First-principles data

According to DFT-r2SCAN, cubic potassium fluorosilicate (element: Si, hole: whole) has an energy separation from the first inflection point to the first maximum of 2.90 eV.

At the r2SCAN, of the electrons alone, at long wavelengths level, orthorhombic TlAgTe (space group Pnma, #62) shows a refractive index n of 3.839 and an optical anisotropy Δn of 0.304.

At the r2SCAN+rVV10 level, hexagonal KYO$_{2}$ (space group P6$_{3}$/mmc, #194) shows a formation energy per atom of -3.07 eV atom⁻¹.

At the DFT-r2SCAN level, ScCuBe4 (space group P-6m2) shows a ρ(300 K) for 8 nm × 8 nm wire from r2SCAN of 17.0 μΩ·cm.